DFT-LDA gives NaSH (P4/nmm) a relative total energy (Pbcm phase taken as zero) of 33.92 meV/atom.
r2SCAN meta-GGA predicts that tetragonal tungsten trioxide (P4/nmm) (remark: doubtful: it includes the strain energy of another functional's geometry) has a relative total energy (Pbcm phase taken as zero) of 8.60 meV/atom.